Calculated properties

[DFT-PBEsol] InAgPdPt (#35): density of states within about 0.4 eV of the Fermi level = 0.298 states/eV per atom, highest zone-centre vibration of the computed cell = 191.4 cm⁻¹
[OFR2] AlPt (#129): formation energy = -1.0 eV/atom; vs lab value: AlPt (P213): formation enthalpy -47.95 kcal/mol, or -1.04 eV/atom (298 K)